Q: What does DFT (PBEsol) give for Mg<sub>4</sub>TeSe<sub>3</sub> (P6<sub>3</sub>mc, no. 186)?
A: The C<sub>33</sub> is 64.42 GPa, the C<sub>44</sub> is 12.61 GPa, the maximum zone-centre vibrational frequency of the computational cell is 295.8 1/cm, the enthalpy of mixing ΔH<sub>mix</sub> from the P63mc end members MgTe and MgSe is 8.554 meV per atom, the ν<sub>H</sub> is 0.363 and the longitudinal wave velocity of the polycrystalline aggregate is 4.258 km s⁻¹.

Q: What does r2SCAN meta-GGA give for Hf<sub>2</sub>ZrLiN (P4/mmm, no. 123)?
A: The volume is 17.5 A^3/atom.

Task: estimate the DFT-LDA result for Cs<sub>2</sub>PtF<sub>4</sub>Cl<sub>2</sub> (I4/mmm, no. 139).
Answer: average high-frequency dielectric constant 2.857, n<sub>avg</sub> (long-wavelength limit, mean over directions) 1.690 and optical anisotropy Δn (n<sub>e</sub> − n<sub>o</sub>) 0.171

Task: estimate the evGW0@r2SCAN result for ZnTe (P6<sub>4</sub>22, no. 181).
Answer: calculated lowest direct bandgap 1.477 eV
Experiment gives ZnTe (F-43m) a band gap of 2.26 eV (bulk).

Q: What does PET-MAD-S 1.6 (machine-learned potential) give for In2GaAlSb3As (P1) (-2% biaxial strain in the (001) plane)?
A: The volume is 29.6 A^3/atom.

Q: What does DFT (PBEsol) give for HfVGe (P4/nmm, no. 129)?
A: The phonon-limited in-plane resistivity ρ<sub>ab</sub> at room temperature is 12.65 micro-ohm cm, the c-axis ρ<sub>e</sub>-ph at room temperature is 30.96 micro-ohm cm, the λ<sub>e</sub>-ph is 0.187 and the electron mean free path at room temperature is 10.99 nm.

Q: What does DFT (PBEsol) give for Ga<sub>4</sub>CO<sub>4</sub> (Cmc2<sub>1</sub>, no. 36)?
A: The CBM effective mass is 0.27 m_0.

Task: estimate the DFT-LDA result for VAu (P4/nmm, no. 129) (remark: doubtful).
Answer: E<sub>form</sub> -0.02 eV atom⁻¹